DFT results

Crystal & Symmetry & System & Theory & Remark & me* [m₀] & experimental value \\
\hline
ordered W0.25Mo0.75S0.75Se1.25 & P3m1 & (0001) biaxial strain, ε∥ = -3.6%, ε⊥ = 0 & PBE+D3(BJ) & doubtful: the gap is so narrow that the bands may be inverted & 0.51 & - \\
ScPO4 (scandium(III) phosphate) & I-4 & - & r²SCAN & doubtful & 0.67 & - \\
Cu2GaO4Sc & P-3m1 & -1.5% (0001) biaxial strain & PBEsol+U & - & 0.43 & - \\
CdHgMgSe3 & P3m1 & - & GGA-PBEsol & doubtful: the gap is so narrow that the bands may be inverted & 0.04 & - \\
ordered W0.5Mo0.5Se2 & P-6m2 & +1% (0001) biaxial strain & GFN1-xTB (tight binding) & doubtful: it relaxed to a cell whose proportions differ from the given one's by over 8% & 0.99 & - \\
cubic barium difluoride & Fm-3m & - & GGA-PBE & - & 0.49 & - \\
CdPbSSe & R3m & - & LAK & doubtful & 0.27 & - \\
Ta2O5 (ditantalum pentoxide) & Cmmm & - & GLLB-SC & doubtful & 0.54 & - \\
GeO6Si2 & C2 & - & LAK & - & 0.49 & - \\
O6SnSr2Ti & Fm-3m & - & GGA-PBE & doubtful & 3.06 & - \\
Al4GaN6Y & Cm & - & rev-vdW-DF2 & - & 0.30 & - \\
Zn4Te3Se & P-43m & - & LDA & - & 0.09 & - \\
Nb2O9Pb3Sn & Cm & - & r²SCAN & - & 0.96 & - \\
Ba3N2O12Si6 & P-3 & - & r²SCAN & - & 0.51 & - \\
ordered Hf0.25Ti0.75O2 & Cmmm & -3% (100) biaxial strain & GGA-PBEsol & - & 0.75 & - \\
HfO9Sr3TiZr & Amm2 & under 5 GPa & LDA & - & 0.61 & - \\
ordered In0.5Ga0.5AlO3 & R3 & - & GGA-PBE & - & 0.28 & - \\
ordered Sn1.5Ge0.5SiN4 & Imm2 & - & mBJ & - & 0.23 & - \\
MoS2 (moly disulfide) & - & 2D sheet, biaxial in-plane strain ε = -1.2% & non-SCC DFTB+LJ (tight binding) & - & 0.61 & - \\
LaO6SbSrZn & F-43m & - & r²SCAN & - & 0.29 & - \\
LaZrTaO6 & P312 & - & GGA-PBEsol & doubtful & 1.94 & - \\
ordered Mg0.2Cd0.8Se0.4Te0.6 & I-4m2 & +1.5% strain along [110], no Poisson relaxation & LDA & - & 0.06 & - \\
ordered Al1.5Ga0.5S3 & R3 & - & GGA-PBE & - & 0.72 & - \\
half-Heusler FeSbTa & - & - & GGA-PBE & - & 0.35 & - \\
8H-carborundum & - & -0.75% (0001) biaxial strain & GGA-PBE & - & 0.38 & unstrained SiC (α, wurtzite, P63mc): electron mass = 0.6 m_e \\
ordered In0.2Ga0.8N & I-4 & - & LDA & - & 0.13 & - \\
ordered Mg0.25Cd0.25Zn0.5O & R3m & +1.5% (0001) biaxial strain & PBE+D3 & - & 0.16 & - \\
ordered Na0.5Li2.5P & P3m1 & - & GGA-PBEsol & - & 0.34 & - \\
GeSb2Sc2Te7 & P3m1 & - & LDA & doubtful: the gap is so narrow that the bands may be inverted & 2.33 & - \\
CaHgSe3Sn & P-6 & at the lattice parameters of CaHgGeSe3 & GGA-PBE & doubtful: the gap is so narrow that the bands may be inverted & 2.12 & - \\
ordered In0.75Ga0.25AlO3 & R3 & under 20 GPa & GGA-PBE & - & 0.36 & - \\
ordered K0.5Li0.5TaO3 & R32 & - & GGA-PBEsol & - & 0.48 & - \\